rev-vdW-DF2 run on bare tetragonal SrTiO3(001), TiO2-ended, ordered monolayer of the carboxylic acid C13H26O2 (R-COOH → RCOO* + H*, R = dodecyl, H* on a surface anion), 4.95 molecules per square nanometre, with 3 in the computational cell (remark: this kind of calculation missed its lab check) finished: monolayer thickness (from the uncoated surface's top atom to the molecules', not counting H) = 15.8 Å